monoclinic K2ThSeS2 (space group #12), N_Se
functional: r2SCAN+rVV10 with HSE06 band edges
remark: further charges may be stable
transition level above valence band (+2/+1): 0.46 eV
transition level below conduction band (+2/+1): 3.20 eV
transition level above valence band (+1/-1): 1.14 eV
transition level below conduction band (+1/-1): 2.53 eV

Sr-hardystonite (strontium zinc silicate), Al_Zn
functional: HSE06
remark: further charges may be stable
transition level above valence band (+1/-1): 5.68 eV
transition level below conduction band (+1/-1): 0.13 eV

In3AsSe3 (space group Cm), Cl on Se's site, site 2a at 0.18 0 0.09
functional: DD-RSH-CAM
transition level above valence band (+1/0): 1.15 eV
transition level below conduction band (+1/0): 0.01 eV

orthorhombic LiCa7Ge3H3 (space group #62), Ca_Li
functional: HSE06
transition level above valence band (+1/0): 1.23 eV
transition level below conduction band (+1/0): 0.01 eV

rock-salt BaS (space group Fm-3m), F on S's site
functional: DD-RSH-CAM
transition level above valence band (+1/0): 3.85 eV
transition level below conduction band (+1/0): 0.04 eV

orthorhombic strontium niobium oxide SrNb2O4 (space group #57), N_O, 8e site (0.01, 0.14, 0.5)
functional: r2SCAN with HSE06 band edges
transition level above valence band (0/-1): 0.07 eV
transition level below conduction band (0/-1): 1.82 eV

tetragonal rubidium sodium holmium fluoride Rb2NaHoF6 (space group #87), Na_Rb
functional: HSE06
remark: 4f levels left out
transition level above valence band (+1/0): 0.72 eV
transition level below conduction band (+1/0): 8.17 eV
transition level above valence band (0/-1): 8.64 eV
transition level below conduction band (0/-1): 0.25 eV

MgBe2Te3 (space group Cc), F on Te's site, site 4a at 0.36 0.4 0.1
functional: r2SCAN+rVV10 with HSE06 band edges
transition level above valence band (+1/-1): 1.85 eV
transition level below conduction band (+1/-1): 0.90 eV

α-gallium orthophosphate, V_O, direct coordinates 0.09 0.68 0.27, Wyckoff symbol 6c
functional: HSE06
remark: further charges may be stable
transition level above valence band (+2/0): 2.59 eV
transition level below conduction band (+2/0): 4.09 eV

PrBO3 (space group Pnma), F on O's site, site 4c at 0.1 0.25 0.57
functional: HSE06
remark: 4f levels left out
transition level above valence band (+1/-1): 4.59 eV
transition level below conduction band (+1/-1): 1.75 eV

rocksalt lead(II) selenide, Br_Se
functional: r2SCAN+rVV10 with HSE06 band edges
remark: further charges may be stable
transition level above valence band (+1/0): 0.72 eV
transition level below conduction band (+1/0): 0.00 eV

2H-molybdenum(IV) sulfide, F_S
functional: DD-RSH-CAM
transition level above valence band (+1/0): 0.50 eV
transition level below conduction band (+1/0): 0.97 eV
transition level above valence band (0/-1): 1.39 eV
transition level below conduction band (0/-1): 0.08 eV

quartz (silicon dioxide) (space group #154), H_i-As_Si
functional: r2SCAN
transition level above valence band (0/-2): 6.00 eV

rhombohedral ZnAlPSe (space group #160), V_Zn
functional: DD-RSH-CAM
remark: further charges may be stable
transition level above valence band (-1/-2): 1.58 eV
transition level below conduction band (-1/-2): 1.64 eV

rhombohedral Ba2CaC6O6N6 (space group #148), V_N
functional: DD-RSH-CAM
remark: further charges may be stable
transition level above valence band (+1/0): 4.28 eV
transition level below conduction band (+1/0): 3.53 eV
transition level above valence band (0/-1): 5.46 eV
transition level below conduction band (0/-1): 2.35 eV

half-Heusler LiAlGe, V_Al
functional: r2SCAN with HSE06 band edges
remark: further charges may be stable
transition level above valence band (-1/-2): 0.21 eV
transition level below conduction band (-1/-2): 0.21 eV

Ba2AlNbO6 (space group Fm-3m), O vacancy
functional: DD-RSH-CAM
transition level above valence band (+2/+1): 3.94 eV
transition level below conduction band (+2/+1): 1.62 eV
transition level above valence band (+1/0): 4.26 eV
transition level below conduction band (+1/0): 1.30 eV
transition level above valence band (0/-1): 5.05 eV
transition level below conduction band (0/-1): 0.51 eV

Pb2(SO4)F2 (space group C2/c), interstitial H
functional: r2SCAN with HSE06 band edges
transition level above valence band (+1/-1): 3.17 eV
transition level below conduction band (+1/-1): 1.88 eV

triclinic SrZr(PO4)2 (space group #2), Zr_i
functional: HSE06
transition level above valence band (+4/+3): 3.08 eV
transition level below conduction band (+4/+3): 3.02 eV
transition level above valence band (+3/+2): 3.92 eV
transition level below conduction band (+3/+2): 2.18 eV
transition level above valence band (+2/+1): 4.23 eV
transition level below conduction band (+2/+1): 1.87 eV

LiNbO3-type ZnSnO3 (space group R3c), Al on Sn's site
functional: HSE06
transition level above valence band (+1/0): 0.36 eV
transition level below conduction band (+1/0): 2.78 eV
transition level above valence band (0/-1): 0.77 eV
transition level below conduction band (0/-1): 2.37 eV

orthorhombic barium aluminum fluoride Ba3Al2F12 (space group #58), H_i
functional: DD-RSH-CAM
transition level above valence band (+1/-1): 9.00 eV
transition level below conduction band (+1/-1): 4.00 eV

zinc-blende GaAs (space group F-43m), B on Ga's site next to a vacancy of As
functional: HSE06
remark: the host may rearrange around B_Ga–v_As(-1); B_Ga–v_As can rearrange into a lower defect
transition level above valence band (+1/-1): 0.96 eV
transition level below conduction band (+1/-1): 0.39 eV

strontianite (strontium carbonate) (space group #62), O_i
functional: r2SCAN with HSE06 band edges
transition level above valence band (+1/0): 0.81 eV
transition level below conduction band (+1/0): 5.63 eV
transition level above valence band (0/-1): 2.77 eV
transition level below conduction band (0/-1): 3.67 eV
transition level above valence band (-1/-2): 3.73 eV
transition level below conduction band (-1/-2): 2.71 eV

Ba3TiS5 (space group I4/mcm), Cl on S's site, site 4c at 0 0 0
functional: DD-RSH-CAM
transition level above valence band (+1/0): 2.62 eV
transition level below conduction band (+1/0): 0.10 eV

Hf3ZrO8 (space group P1), O vacancy, site 1a at 0.34 0.64 0.6
functional: HSE06
transition level above valence band (+2/+1): 3.62 eV
transition level below conduction band (+2/+1): 2.16 eV
transition level above valence band (+1/0): 4.10 eV
transition level below conduction band (+1/0): 1.68 eV

wurtzite gallium(III) nitride, Be_i-Fe_Ga
functional: HSE06
transition level above valence band (+2/+1): 1.21 eV
transition level below conduction band (+2/+1): 1.99 eV
transition level above valence band (+1/0): 3.10 eV
transition level below conduction band (+1/0): 0.09 eV

BaGeTeO6 (space group P-6c2), interstitial Te
functional: HSE06
transition level above valence band (+1/0): 3.06 eV
transition level below conduction band (+1/0): 1.89 eV

orthorhombic ordered Sr0.25Ca0.75Te (space group #65), Nd_Ca, on the 2b lattice site at 0.5, 0, 0
functional: HSE06
remark: 4f levels left out
transition level above valence band (+1/0): 2.12 eV
transition level below conduction band (+1/0): 0.19 eV

monoclinic silicon disulfide (space group #14), B_Si
functional: r2SCAN+rVV10 with HSE06 band edges
transition level above valence band (0/-1): 1.48 eV
transition level below conduction band (0/-1): 2.60 eV

cubic indium sesquioxide, C_O
functional: PBE0
remark: C_O(+6) may not be converged; the host may rearrange around C_O(+4)
transition level above valence band (+6/+4): 1.72 eV

tetragonal gold aluminum telluride AuAlTe2 (space group #84), V_Au
functional: HSE06
transition level above valence band (+1/0): 0.84 eV
transition level below conduction band (+1/0): 1.58 eV
transition level above valence band (0/-1): 0.94 eV
transition level below conduction band (0/-1): 1.48 eV

BaCu2O2 (space group I41/amd), O vacancy
functional: r2SCAN with HSE06 band edges
remark: further charges may be stable
transition level above valence band (+1/0): 0.90 eV
transition level below conduction band (+1/0): 1.69 eV